DFT results

We ran DFT (PBEsol) on half-Heusler ScAuSn (remark: doubtful: the gap is so narrow that the bands may be crossed or inverted) and found that its theoretical minimum direct energy gap is 1.353 eV.